When CoPd7 in Fm-3m is calculated with SOGGA (remark: without LO-TO splitting), the highest zone-center phonon frequency is 254 cm-1.

We ran r²SCAN on Rb2TeI6 in Fm-3m (remark: without LO-TO splitting) and found that its highest zone-center phonon frequency is 159 cm-1.